{"compound": "Lu₃ZrRu₄", "space_group": "C2/m", "method": "DFT (PBEsol)", "density of states within about 0.4 eV of the Fermi level [states/eV per atom]": 0.781, "shear modulus (Hill average) [GPa]": 68.62, "Young's modulus (Hill average) [GPa]": 179.3, "Poisson's ratio (Hill average)": 0.307, "longitudinal speed of sound in a polycrystal [km/s]": 4.505, "transverse speed of sound in a polycrystal [km/s]": 2.378}
{"compound": "Co4In3Sn3", "space_group": "P2/c", "method": "DFT (PBEsol)", "density of states within about 0.4 eV of the Fermi level [states/eV per atom]": 0.683}
{"compound": "Zr₅MnSb₃", "space_group": "P6₃/mcm", "system": "ferromagnetic", "method": "r2SCAN meta-GGA", "density of states within about 0.4 eV of the Fermi level [states/eV per atom]": 0.678, "spin polarisation near the Fermi level [%]": -8.38, "largest spin moment on one atom [μB]": 3.483}
{"compound": "CrCo₂", "space_group": "Pnma", "method": "vdW-DF", "density of states within about 0.4 eV of the Fermi level [states/eV per atom]": 1.079}
{"compound": "Nb2Mo5W5", "space_group": "P2/c", "system": "-0.5% biaxial strain in the (001) plane", "method": "r2SCAN meta-GGA", "density of states within about 0.4 eV of the Fermi level [states/eV per atom]": 0.456, "energy relative to the unstrained cell [meV/atom]": 1.402, "mean in-plane stress, positive in tension [GPa]": -2.737}
{"compound": "Ti₄GeN₂", "space_group": "Cmcm", "method": "mBEEF", "density of states within about 0.4 eV of the Fermi level [states/eV per atom]": 0.484}
{"compound": "NbRuAl", "space_group": "Amm2", "method": "DFT-LDA", "density of states within about 0.4 eV of the Fermi level [states/eV per atom]": 0.913}
{"compound": "Ir₁₂Co₂Ni", "space_group": "I4/m", "method": "vdW-DF-cx", "density of states within about 0.4 eV of the Fermi level [states/eV per atom]": 1.155, "spin polarisation near the Fermi level [%]": -0.82, "largest spin moment on one atom [μB]": 0.823}